Simulation summary

With r2SCAN+rVV10, we obtain for a B atom (in BCl2; bonded to 2 Cl, and to N of the surface) of the adsorbed product of the step N-H* + BCl3 → N-BCl2* + HCl on (111) face of TiN with NH filling all positions of the missing next nitrogen layer (coverage 1.08 per nm²) (remark: an idealized termination; the product may have lower forms) a boron–chlorine bond length of 1.82 Å, an adsorbate–substrate bond distance d(B–N) of 1.37 Å and a z − z(top heavy atom of the adsorbate-free surface) of 1.5 Å.